Formula	Case	Theory	Near-EF spin polarization [%]	Total magnetic moment per cell [μ_B]	Largest local magnetic moment (spin contribution) [μ_B]
L12 MnPt3	point defect Pb_Mn, substitution level 1/8	DFT (PBEsol)	30.99	29.37	3.818